DFT results

TaFePtPd [I-4m2] was studied in PET-OMat-S (machine-learned potential), where its atomic volume equals 14.9 Å³ per atom.